With DFT (r2SCAN), we obtain for AlN (wurtzite), Zn content 12.5% and Ge content 12.5% of cation sites (zero stress, single Al36Zn6Ge6N48 SQS, homogeneous polarization switching via the nonpolar h-BN-like phase) (remark: not checked against measurements) a ferroelectric switching barrier of 307.9 meV per formula unit, an E_reversed − E_initial (dopants fixed in place) of -3.6 meV per formula unit and a spontaneous polarisation along c, taken as half the switched charge of 135.3 μC cm⁻².
Calculations on tetragonal (P42/nmc) HfO2 with Si on 6.25% of the cation sites and Ti on 6.25% of the cation sites (stress-free, one quasi-random Hf28Si2Ti2O64 cell) with DFT (LDA) (remark: the same calculation in r2SCAN+rVV10 missed its lab check; the tetragonal cell is distorted, and is tetragonal only on average; the cell is held, and may deform if free) yield an εr^S (static, mean) of 52.1, a smallest principal component of the clamped static dielectric tensor of 20.0, an intermediate principal static dielectric constant (strain-clamped) of 56.8 and a highest principal static k value at fixed strain of 79.4.
With DFT (r2SCAN), we obtain for an O atom (bonded to 1 In and 2 Ga; 2.61 Å from the defect) at an O vacancy holding one H (charge +1; as H on metal; the missing O was bonded to 1 In and 3 Ga; nearest metals Ga at 1.9 Å, Ga at 1.9 Å, Ga at 2.4 Å, In at 2.7 Å and Ga at 3.2 Å) in In-Ga-O in the amorphous phase (In:Ga at. ratio 1:2) (remark: such values missed their lab check; a learned potential made the glass) an oxygen-17 quadrupolar coupling C_Q of 5.55 MHz and a quadrupole asymmetry parameter η of 0.47.
With BEEF-vdW on rescaled rev-vdW-DF2 geometries, we obtain for a single Pd dopant replacing a host atom 3.6 Å under the Cu(100) surface (remark: the same calculation in rev-vdW-DF2 missed its lab check on pure metals) a Pd-for-Cu substitution energy vs. solid palladium and copper of -0.41 eV and an impurity segregation energy, E(this site) − E(same site type 5.4 Å deep) of 0.01 eV.
With LAK on r2SCAN geometries, we obtain for an O atom (bonded to 1 In and 2 Ga; 3.32 Å from the defect) at interstitial H (charge -1; as a hydroxyl; nearest metals Ga at 2.6 Å, Ga at 2.7 Å, Ga at 2.8 Å, Ga at 2.9 Å and Ga at 3.0 Å) in In-Ga-O in the amorphous phase (In:Ga at. ratio 1:5) (remark: such values missed their lab check; a learned potential made the glass; metals trap two of the electrons, and in HSE06 such forms are almost never as stable as charge +1; includes a lasting rearrangement of the glass) an oxygen-17 quadrupolar coupling C_Q of 3.32 MHz.
With DFT (r2SCAN), we obtain for an O atom (bonded to 2 In, 1 Ga and 1 Zn; to 2 In and 1 Ga without the defect; 3.67 Å from the defect) at an O vacancy (charge 0; the missing O was bonded to 1 In, 1 Ga and 2 Zn; nearest metals In at 1.5 Å, Zn at 1.8 Å, Ga at 2.0 Å, Zn at 2.5 Å and Ga at 3.6 Å) in amorphous indium gallium zinc oxide with an atomic ratio of In:Ga:Zn = 1:3:2 (remark: such values missed their lab check; a learned potential made the glass) an oxygen-17 quadrupolar coupling C_Q of 3.82 MHz and a quadrupole asymmetry parameter η of 0.89.
Calculations on interstitial hydrogen near the interface of an Al2O3 layer on In-terminated InAs(001) (4.5 Å into the amorphous Al2O3 from interface 2, the lower cation-terminated (001) face of InAs against Al2O3, bonded to 1 O at charge +1, bonded to 2 Al at charge -1) with hybrid DFT (HSE06) (remark: one site in one model; its depth differs with its charge) yield a total spin magnetisation in charge state -1 of 0.00 μB, a shortest bond length of the H atom, to Al, charge state -1 of 1.765 Å and an intrinsic atomic orbital charge, H atom, q = -1 of -0.26 e.
Calculations on the reaction NiCp(NO)* → Ni(cyclo[CCHCHCHCH])(NO)* + H* on Al/Ni-terminated NiAl(110) precovered with 6.4 CH3 per nm² (0.94 nm² cell) with RPBE//rev-vdW-DF2 (remark: the layer rearranges into a higher form than its reference, and a lower one may exist) yield a transition-state energy relative to the gas-phase reactant of 3.21 eV and a transition-state energy relative to that on the clean surface, both referenced to the gas phase of 1.91 eV.
With DD-r2SCAN + one-dimensional multiphonon theory with HSE06 coupling, we obtain for the F_i–v_Ga pair in gallium nitride (total magnetic moment 2 μB for q = 0 and 1 μB for q = -1) (remark: the same atoms are lower as another defect; the spin is unsure; the carrier changes its orbital on the way; from an extrapolated curve; such values missed their lab check badly, and real capture can be far faster) an electron trapping cross-section at 300 K, direct multiphonon mechanism, trap charge 0 before capture of 1.7e-21 cm².
Calculations on the ligand transfer F* + TiCl4 → Cl* + TiFCl3, which hands Cl to a top Hf atom (originally bonded to 5 F and 3 O) on fluorinated m-HfO2(-111) with 18.3 F/nm² (periodic surface cell, 1.31 nm² in area) with r2SCAN+rVV10 (remark: not checked against measurements; the ligand ends on another atom; the starting site has a lower form; the surface is metastable, as it has a lower form) yield a ΔE_reaction, most strongly bound state found to noninteracting products of 1.30 eV.
With r2SCAN on r2SCAN+rVV10 geometries, we obtain for a surface N atom (bonded to H and Si, and to Si of the adsorbate; donating an H bond to N; 0.1 Å below the adsorbate-free surface's top heavy atom) beside the adsorbed product of the step N-H* + SiH2Cl2 → N-SiH2Cl* + HCl on Si(100)-(2×1) with every dimer capped by one NH2 and one H, the NH2 groups aligned on one side of the row (adsorbate coverage of 0.85 per nm²) (remark: the product may have lower forms) a ground-state QTAIM charge of N of -1.98 e and a Q_Bader of N (final state, incl. core-hole charge) of -1.59 e.
With DFT (r2SCAN), we obtain for CrSi2 (P6222) (C40 structure, in tension along [2-1-10], other stresses relaxed) a true tensile stress at 1% strain of 4.03 GPa, a true tensile stress at 2.5% strain of 9.51 GPa, a true tensile stress at 5% strain of 17.3 GPa, a true tensile stress at 7.5% strain of 23.4 GPa, a true tensile stress at 10% strain of 28.1 GPa and a true tensile stress at 12.5% strain of 31.6 GPa.
With hybrid DFT (HSE06), we obtain for H-containing N_Si complex near the SiO2/Si(001) interface (model no. 3) (in the silicon, 3.9 Å away from interface 1) (remark: one site in one model; not checked against measurements) a binding energy referenced to interstitial hydrogen 8.3 Å inside the silicon (positive when bound, Fermi level at the silicon valence band edge) of 1.88 eV, a binding energy with respect to the hydrogen interstitial 8.3 Å deep in the silicon (positive when bound) for a Fermi level in the middle of the silicon band gap of 2.44 eV and a H binding energy referenced to an interstitial site 8.3 Å inside the Si (Fermi energy at the CBM of Si, positive if favorable) of 1.82 eV.
With DFT (PBEsol), we obtain for a supported cluster of 4 indium atoms on bare β-Si3N4(0001) (most favorable adsorption geometry found, cluster unreacted with the surface) (remark: the same calculation in r2SCAN+rVV10 missed its lab check; the surface is metastable, as it has a lower form) a −E_form per atom of the adsorbed cluster, relative to isolated adatoms (positive = stable) of 0.29 eV, a ΔE for detaching one adatom to infinite separation on the surface of 0.70 eV, a cohesive energy per atom of the adsorbed cluster, including its bonding to the surface, vs. free atoms (positive = bound) of 3.25 eV and a fragmentation energy into adsorbed clusters of 2 and 2 atoms of -0.56 eV.
With ωB97M-V/C-PCM//B3LYP-D4 with no outer waters, we obtain for the reaction [Hf(OH)4(H2O)2] + C4H6O5 ⇌ [Hf(C4H3O5)(OH)(H2O)3] + 2 H2O in aqueous solution (ligand, in any protonation state: L-malate) (remark: not checked against measurements, and ωB97M-V/SMD's mean absolute error on binding constants is 9.3 log units) a logarithmic equilibrium constant log K at 25 °C of 7.1.
With DFT (r2SCAN), we obtain for a Ga atom (bonded to 4 O at 1.81 to 1.95 Å) in Ga-Zn-O in the amorphous phase (Ga:Zn at. ratio 2:1) (pristine, quenched model 6) (remark: such values missed their lab check; a learned potential made the glass) a nuclear quadrupole coupling constant C_Q of ⁷¹Ga of 22.9 MHz and a quadrupole asymmetry parameter η of 0.45.
With rev-vdW-DF2, we obtain for CH2OH/Ir(211) (methylcyclopentadienyl precoverage 1.6 nm⁻²) (slab area 1.82 × 10⁻¹⁴ cm² per cell) (remark: this method missed its lab check on clean surfaces) a formation energy E_f with respect to gaseous CH4, H2O and H2 of 0.47 eV.
Calculations on the post-reaction complex of the gas-phase protolysis InCl2I + HI → InClI2 + HCl (calculated as a singlet) with ωB97X-D3(BJ) yield an interatomic distance R(In-Cl) for the bond cleaved during the reaction of 2.80 Å, a Mayer bond order of the reaction's scissile In–Cl bond of 0.29, an interatomic distance R(H-I) for the bond cleaved during the reaction of 4.56 Å, a Mayer bond order of the reaction's scissile H–I bond of 0.00, a d(In–I) for the bond formed by the reaction of 2.60 Å and an indium-iodine bond order from Mayer analysis for the bond that the reaction forms of 1.10.
Calculations on vacancy-mediated Os diffusion in ditungsten carbide (P-31m) (replacing tungsten, with a tungsten-site vacancy as its partner) with optB86b-vdW on r2SCAN geometries (remark: not checked against measurements; activation energies built on it missed their lab check) yield an energy barrier for migration parallel to [001] of 2.81 eV, an upper limit on the migration energy for diffusion in all three dimensions of 3.09 eV and an energy of the highest solute–vacancy exchange transition state above the lowest-energy solute–vacancy pair of 2.47 eV.
With harmonic transition-state theory on r2SCAN+rVV10//rev-vdW-DF2, we obtain for the reaction Nb(CH3)3Cl2* → Nb(CH3)2Cl2* + CH3* on Si-terminated NbSi2(10-12) precovered with 5.2 I per nm² (1.53 nm² cell) (remark: the same calculation in rev-vdW-DF2 missed its lab check on clean surfaces' barriers; the layer rearranges into a higher form than its reference, and a lower one may exist; may be too fast, as any rise to the separated fragments isn't counted) a 200 °C forward rate constant, log10(k/s⁻¹) of -17.9, a 300 °C forward rate constant, log10(k/s⁻¹) of -13.4, a 400 °C forward rate constant, log10(k/s⁻¹) of -10.2 and a log10 γ (reaction probability per gas-phase collision with the surface, no blocking by the layer, 300 °C) of -24.5.
With harmonic transition-state theory on RPBE//rev-vdW-DF2, we obtain for the reaction Rh(MeCp)(chd)* + O* → Rh(cyclo[CH2CHCHCHCHCH])(MeCp)* + OH* on Rh(111) precovered with 7.6 O per nm² (1.57 nm² cell, chd: 1,3-cyclohexadiene) (remark: includes a transfer of charge that depends on the cell, and is probably overstated; the layer has a lower arrangement that the search missed; the layer rearranges into a higher form than its reference, and a lower one may exist; the search may have missed a lower arrangement of the layer; may be too fast, as any rise to the separated fragments isn't counted) a log10 of the forward rate constant in s⁻¹ at 200 °C, per site at unit coverages of 7.1, a log10 of the forward rate constant in s⁻¹ at 300 °C, per site at unit coverages of 8.1 and a log10 of the forward rate constant in s⁻¹ at 400 °C, per site at unit coverages of 8.8.
With collision-limit rate theory on ωB97M-V//ωB97X-D3(BJ), we obtain for the bimolecular gas-phase exchange ZrHF3 + AlH3 → ZrH2F2 + AlH2F (remark: not checked against measurements; no saddle was found, and the real rate may be far lower; the pair may be trapped as a complex) a log10 per-collision reaction probability (upper bound, 100 °C, high-pressure limit) of -5.3, a log10 per-collision reaction probability (upper bound, 200 °C, high-pressure limit) of -4.0, a log10 per-collision reaction probability (upper bound, 300 °C, high-pressure limit) of -3.2 and a log10 per-collision reaction probability (upper bound, 400 °C, high-pressure limit) of -2.6.
Calculations on BP (F-43m) at a substitutional Sn doping level of 6.7×10²⁰ cm⁻³ (B-site dopant fraction x = 1.56%) (neutral dopants in a periodic supercell, undoped r2SCAN lattice parameters, without SOC) with LAK on r2SCAN geometries (remark: not checked against measurements) yield a height of the Fermi level above the conduction band bottom in the undoped crystal with the same free-electron density and a uniform neutralising background of 0.188 eV.
With r2SCAN+rVV10, we obtain for defective BaTiO3 in the perovskite structure with 1 O vacancy and 1 Ti-site Ca per 8 f.u. (lowest-energy configuration found, zero stress, space group P1) (remark: not checked against measurements; functionals give different space groups) an oxygen character of the conduction-band-edge states of 0.09.
Calculations on decohesion between adjacent (110) planes in scandium nitride (Fm-3m) with DFT (r2SCAN) (remark: this method missed its lab check; leaves out plastic flow and lattice trapping) yield a minimum Griffith mode-I fracture toughness over crack-front directions of 1.31 MPa m^0.5 and a maximum Griffith mode-I fracture toughness over crack-front directions of 1.34 MPa m^0.5.
With r2SCAN molecular dynamics, we obtain for a PKA on the As sublattice of aluminum arsenide (F-43m) (single 13.1 eV recoil event, 4 Al nearest neighbours, 144-atom supercell at 0 K, initial velocity ~3° from [100] and 52° from the vector to one of those neighbours, aimed to miss the Al atom 4.3 Å ahead by 1.9 Å) a number of displaced atoms remaining (interstitial, off-site or antisite) of 1, a number of atoms that replaced another atom of the same element of 0.00 and a final PKA displacement of 1.9 Å.
Calculations on the H_i–B_Al pair in aluminum nitride (μ_tot(q = 0) = 1 μB, μ_tot(q = -1) = 0 μB, q = 0 in a metastable atomic configuration) with hybrid DFT (HSE06) (remark: one charge is never the lowest (negative U); such barriers missed their lab check, and real ones can be far lower) yield a ΔEb for electron capture, q = 0 (classical, from potential energy curves along the configuration coordinate) of 2.48 eV, a Marcus barrier for electron capture in charge state 0 of 2.46 eV and a hole capture barrier from Marcus theory (initial charge state -1) of 0.32 eV.
Calculations on the reaction O-Zr(NEtMe)3* + O3 → O-Zr(NEtMe)2(NMeCHMe-OOOH)* (oxidant's insertion; following O-H* + Zr(NEtMe)4 → O-Zr(NEtMe)3* + HNEtMe; the grafted Zr is bonded to one O and one OH of the surface) on SiO2(101) surface (α-cristobalite) bearing 4.9 OH/nm² as single silanols (slab model with a 1.63 nm² lateral cell) with RPBE//r2SCAN+rVV10 (remark: not checked against measurements; a higher saddle may lie on the way; a spin crossing wasn't calculated; one determinant describes ozone poorly) yield a transition state energy with respect to the isolated reactants of -0.63 eV and an Ea,rev (from an intermediate) of 1.12 eV.
With optB86b-vdW on r2SCAN geometries, we obtain for Fe impurity in gold (Fm-3m) (remark: the same calculation in r2SCAN missed its lab check on differences between solutes) an equilibrium activation energy for diffusion by the vacancy mechanism, relative to its most stable site of 1.44 eV.
With optB86b-vdW on r2SCAN geometries, we obtain for vacancy-mediated Re diffusion in molybdenum monocarbide (P-6m2) (replacing molybdenum, with a molybdenum-site vacancy as its partner) (remark: not checked against measurements; a structure wasn't relaxed in its final electronic state) a binding energy of the solute–vacancy pair (positive values mean binding) of 0.08 eV.
With PBEsol on r2SCAN geometries, we obtain for vacancy-mediated Ru diffusion in AlOs (Pm-3m) (replacing aluminum, with an aluminum-site vacancy as its partner) (remark: not checked against measurements; in the lowest pair an atom of Os has filled the Al vacancy and left its own site empty) a binding energy of the solute–vacancy pair (positive values mean binding) of 0.94 eV.
Calculations on the O_i–v_Ge pair in zinc blende SiGe (ordered-alloy cell, spin magnetization 0 μB with defect charge 0 and 1 μB with defect charge -1, defect charge -1 taken in a metastable atomic arrangement) with hybrid DFT (HSE06) (remark: such energies were too low in their lab check) yield a photon energy of vertical emission on electron capture at charge 0, if radiative of 0.27 eV, a vertical electron photoionization energy of the defect in charge state -1 of 0.60 eV, a vertical optical emission energy, defect to valence band, charge -1 before capture of 0.49 eV and a vertical excitation energy from the VBM to the defect level, initial charge state 0 of 0.82 eV.